Simulation summary

According to r2SCAN+rVV10, triclinic NpCl₂F₅ in P1̄, #2 has a largest local spin moment inside an integration sphere of 1.73 Bohr magnetons.

According to r²SCAN, rhombohedral Tl₃(B₁₂H₁₂)Cl in R3̄m, #166 has a Cl 3p orbital occupancy per atom of 5.5 and a Cl 3p-band center vs. VBM (occupied states) of -0.52 eV.